monoclinic Ge₃Zn₂ (C2/m); PBEsol; average Zn-site bond length (9 nearest neighbors) 2.814 Å